Computed values

| Formula | Space group | System | Method | Remark | Result |
|---|---|---|---|---|---|
| RuFeRhGa | #216 | - | DFT (PBEsol) | - | lattice constant a 5.938 Å |
| CaMgLa$_{2}$ | #123 | Zr replacing Ca (Zr$_{Ca}$), 1/8 substitution | DFT (r2SCAN) | - | lattice constant a 4.054 Å; lattice constant c 8.515 Å; mean distance from the doped site to its 14 nearest neighbours 3.816 Å; change in volume per atom -2.649 % |
| cubic V$_{3}$Si | - | Be replacing Si (Be$_{Si}$), 1/8 substitution | DFT (r2SCAN) | - | lattice constant a 4.674 Å; mean distance from the doped site to its 12 nearest neighbours 2.602 Å; change in volume per atom -0.535 % |
| La$_{2}$PtCuGe$_{4}$ | #38 | - | DFT (r2SCAN) | - | lattice constant a 4.346 Å; lattice constant b 4.415 Å; lattice constant c 17.25 Å; density 8.299 g/cm³; mean distance to the nearest neighbour 2.654 Å; shortest distance between two atoms 2.385 Å |
| Rb$_{2}$NaLiTe$_{2}$ | #115 | - | DFT (PBEsol) | - | lattice constant a 5.030 Å; lattice constant c 8.098 Å; density 3.697 g/cm³; mean distance to the nearest neighbour 3.238 Å; mean distance from Na to its 4 nearest neighbours 3.010 Å |
| VMnIr$_{2}$ | #123 | - | DFT (r2SCAN) | doubtful | lattice constant a 3.865 Å; lattice constant c 3.637 Å |
| MgAg2SnS4 | P-42m | Zn substituting for Ag, 1 in 8 | DFT (r2SCAN) | - | lattice constant a 5.696 Å; lattice constant c 5.858 Å; mean distance from the doped site to its 4 nearest neighbours 2.358 Å; change in volume per atom -0.454 % |
| Mn$_{3}$Si | #225 | Rh replacing Si (Rh$_{Si}$), Rh doping level: 12.5% | DFT (r2SCAN) | doubtful: the cells may be in different spin or electronic states, so their differences needn't come from the stated change | lattice constant a 5.824 Å; mean distance from the doped site to its 8 nearest neighbours 2.546 Å; change in volume per atom 14.34 % |
| V$_{2}$Nb$_{2}$C$_{3}$Si | #156 | Ta replacing vanadium (Ta$_{V}$) (site 3 of 4), Ta doping level: 25% | DFT (r2SCAN) | - | lattice constant a 3.105 Å; lattice constant c 22.34 Å; mean distance from the doped site to its 6 nearest neighbours 2.209 Å; change in volume per atom 2.584 % |
| PdNi3B2 | Fmm2 | - | DFT (r2SCAN) | - | lattice constant a 4.389 Å; lattice constant b 7.208 Å; lattice constant c 7.115 Å |
| CrPS4 | C2/m | Ge substituting for P, 1 in 6 | r2SCAN+rVV10 | - | lattice constant a 10.96 Å; lattice constant b 7.234 Å; lattice constant c 6.171 Å; mean distance from the doped site to its 4 nearest neighbours 2.207 Å; change in volume per atom 0.604 % |
| RbLaTl2Br6 | R3 | point defect Se(Br) (2-fold site), 8.33% Se substitution | hybrid DFT (HSE06) | - | lattice constant a 8.190 Å; lattice constant c 21.96 Å; mean distance from the doped site to its nearest neighbour 2.817 Å; change in volume per atom -1.911 % |
| CdSnAsSb | #9 | - | DFT (r2SCAN) | - | lattice constant a 9.003 Å; lattice constant b 9.003 Å; lattice constant c 7.636 Å; density 5.629 g/cm³; mean distance to the nearest neighbour 2.691 Å; β of the conventional cell 125.3 ° |
| ZnInAlTe$_{4}$ | #82 | Tl replacing In (Tl$_{In}$), 1/8 substitution | DFT (r2SCAN) | - | lattice constant a 6.204 Å; lattice constant c 11.99 Å; mean distance from the doped site to its 4 nearest neighbours 2.877 Å; change in volume per atom 0.189 % |
| Nb3S5 | P1 | Zr substituting for Nb (site 3 of 6), 1 in 12 | DFT (r2SCAN) | - | lattice constant a 5.863 Å; lattice constant b 7.151 Å; lattice constant c 7.960 Å; mean distance from the doped site to its 6 nearest neighbours 2.564 Å; change in volume per atom 1.230 % |
| Sn$_{2}$GeSiO$_{8}$ | #44 | - | hybrid DFT (HSE06) | - | lattice constant a 6.419 Å; lattice constant b 6.448 Å; lattice constant c 5.956 Å |